{"formula": "bare TiN(100)", "case": "reaction [C6H5N]H* + WF6 → [C6H5N]WF5* + HF at a full inhibitor layer of aniline (bound by aniline → C6H6N* + ½ H2; 4.5 per nm²), less one molecule per cell,, 1.78 nm² cell", "xc": "r²SCAN+rVV10", "q_Bader of the reacting N atom at the transition state [e]": -1.36, "q_Bader of the reacting H atom at the transition state [e]": 0.68, "q_Bader of the reacting W atom at the transition state [e]": 2.89, "q_Bader of the reacting F atom at the transition state [e]": -0.74}
{"formula": "3C-SiC", "sg": "F-43m", "case": "Te on C's site", "xc": "r²SCAN with HSE06 band edges", "remark": "an unsure finite-size correction", "(+/2+) level relative to the valence band maximum [eV]": 1.94, "(+/2+) level's depth below the conduction band minimum [eV]": 0.29}
{"formula": "amorphous mixed oxide of indium, gallium and zinc in the atomic proportions 3:1:1", "case": "O atom (bonded to 2 In, 1 Ga and 1 Zn; 3.28 Å from the defect) at interstitial H (charge +1; as a hydroxyl; nearest metals In at 2.6 Å, In at 2.7 Å, In at 2.8 Å, Ga at 2.8 Å and In at 3.0 Å)", "xc": "r2SCAN", "remark": "not checked against measurements; a learned potential made the glass; without the cell's charged background, about 0.2 eV higher per unit of positive charge; with the core hole its sign may differ", "initial-state O 1s binding energy relative to the average for oxygen in the defect-free film [eV]": 0.29, "initial-state O 1s core-level shift (CLS) from the same atom's binding energy in the pristine structure [eV]": 0.12}
{"formula": "clean Ru(0001)", "case": "C atom (in C8H10O2Ru; bonded to 2 H, C and Ru; one of 2 alike) of the adsorbed product of the step Ru(dmbd)(CO)3 → Ru(dmbd)(CO)2* + CO* (dmbd = 2,3-dimethylbutadiene), coverage 0.99 per nm²", "xc": "r²SCAN ΔSCF on r²SCAN+rVV10 geometries", "remark": "its lab check passed, but had no case like this; the product may have lower forms; a charge-transfer final state, so the main line may lie higher", "C 1s BE (vs. E_F, one-point calibration to experiment) [eV]": 283.60}
{"formula": "aqueous conversion of [Zn(C2H3N3)(H2O)5]²⁺ (octahedral, singlet, ligand bound by 1 ring N, protonated at ring N) to [Zn(C2H3N3)(H2O)4]²⁺ (trigonal bipyramidal, singlet, ligand bound by 1 ring N, protonated at ring N)", "case": "balanced by liquid water; ligand, in any protonation state: 1,2,3-triazole", "xc": "ωB97M-V/SMD//B3LYP-D4 with no outer waters", "remark": "not checked against measurements", "change in standard Gibbs free energy at 25 °C [kJ mol⁻¹]": 9.4}
{"formula": "CH3CHCO/Co(0001) adsorption system", "xc": "rev-vdW-DF2", "d(C_ads–Co_surf), shortest [Å]": 1.92, "d(O_ads–Co_surf), shortest [Å]": 1.96, "maximum C-H bond length within the adsorbate [Å]": 1.12, "length of the longest C-C bond within the adsorbed species [Å]": 1.51, "internal C-O bond length of the adsorbate [Å]": 1.29}
{"formula": "orthorhombic (Pca2_1) Hf0.5Zr0.5O2(001) ferroelectric capacitor with Mo(110) electrodes at zero bias", "case": "8 cation planes thick, ordered alloy, bcc Mo strained to fit the film, abrupt single-domain model, polarization counted from cubic fluorite, with 1 O added for each outermost cation at its top interface, polarized toward the top interface", "xc": "RPBE on r²SCAN+rVV10 geometries", "remark": "not checked against measurements", "top-interface n-type SBH change from its stoichiometric value [eV]": 0.14}
{"formula": "amorphous Al2O3 with 7.2 OH per nm²", "case": "reaction O-H* + WF6 → O-WF5* + HF at a full inhibitor layer of aniline (bound by aniline + OH* → C6H6N* + H2O; 4.5 per nm²), 1.11 nm² cell", "xc": "optB88-vdW//r²SCAN+rVV10", "remark": "not checked against measurements; one patch of a glass that a learned potential made; the slab has a lower form", "ΔE_rxn (separated reactants → separated products) [eV]": 0.81}
{"formula": "solution-phase equilibrium H2O2 + [Hf(OH)2(H2O)6]²⁺ ⇌ [Hf(HO2)(OH)(H2O)5]²⁺ + 2 H2O (solvent: water)", "case": "ligand, in any protonation state: peroxide", "xc": "DLPNO-CCSD(T)/CBS//B3LYP-D4 plus ωB97M-V/SMD solvation with no outer waters", "remark": "not checked against measurements, and ωB97M-V/SMD's mean absolute error on binding constants is 8.1 log units", "log10(K_eq) at T = 25 °C": 5.3}
{"formula": "the reaction MoOCl2* → MoOCl* + Cl* on Mo(321)", "xc": "optB88-vdW//rev-vdW-DF2", "remark": "the same calculation in rev-vdW-DF2 missed its lab check; no saddle, as the path falls straight to the products; the top lies below the separated reactants or products", "barrier along the proposed path, relative to the adsorbed reactant [eV]": -0.07}
{"formula": "O-segregated Mo(110)/Ru(0001) coincidence interface", "case": "one solute atom per 1.05 nm², matched at 15:16 surface cells, rotated by 24.7°, Ru strained by 3% and 0.9%", "xc": "PBEsol", "remark": "not checked against measurements; an idealized interface, with no sites tried inside the Ru", "min E_seg vs. interstitial solute in bulk Mo (E_seg < 0: segregation favored) [eV]": -1.07}
{"formula": "wurtzite Al0.500Sc0.250Ga0.250N, 180° domain wall, (11-20) wall plane", "case": "the armchair inversion boundary, one random arrangement of 240 sites", "xc": "r²SCAN on r²SCAN+rVV10 geometries", "remark": "not checked against measurements", "σ_DW [mJ/m²]": 223, "average domain wall migration barrier per unit area for a one-step advance of a flat wall [mJ/m²]": 213}
{"formula": "amorphous SiO2 with 4.1 OH per nm²", "case": "band of the Si-O stretch of OH bonded to Si (mixed with the motion of the slab's own bonds; the higher in wavenumber of 2 such; one mode per cell) at the reacting site before the step O-H* + SiCl4 → O-SiCl3* + HCl, 1.5 nm² cell", "xc": "PBEsol", "remark": "one small patch, and a learned potential made the glass", "mean bond distance of the stretching bonds [Å]": 1.629}
{"formula": "gaseous W(OMe)2", "case": "name: dimethoxotungsten", "xc": "ωB97M-V//ωB97X-D3(BJ)", "remark": "a ground state's spin is unsure", "positive-ion energy change on relaxing from the neutral's geometry [eV]": -0.06}
{"formula": "third transition state in the aqueous cleavage of the Ge-O bond of Ge(OH)3-OH by HCl", "case": "3 further explicit waters, etchant at 1 mol/L, its parts already together, associative path; at this point: Ge-O breaks", "xc": "B3LYP-D4/C-PCM", "Ge–O_LG distance (LG: leaving group) [Å]": 2.660, "abs(ν_imag) [cm-1]": 58}
{"formula": "gas-phase dissociative electron attachment e⁻ + GaMe2(dmae) → GaMe(dmae) + CH3⁻", "case": "dmae: 2-dimethylaminoethoxo", "xc": "r²SCAN-D4//ωB97X-D3(BJ)", "remark": "not checked against measurements", "thermochemical threshold E_th(0 K) [eV]": 3.15}